Calculated properties

Crystal, System, Method, Remark, Defect level (+2/-1) above EV of a-InGaZnO4 [eV], "Trap depth below the conduction band of amorphous InGaZnO4, +2/-1 transition [eV]", Defect level (+2/-1) above EV of a-Al2O3 [eV], "Trap depth below the conduction band of amorphous Al2O3, +2/-1 transition [eV]"
N_O near the a-Al2O3/a-InGaZnO4 interface, "d = 0.4 Å from interface 2 into a-Al2O3, first shell 2 Al / 2 In", HSE06, one site in one model; includes a wider rearrangement of the stack; this method missed its lab check, 1.98, 0.64, 1.84, 3.60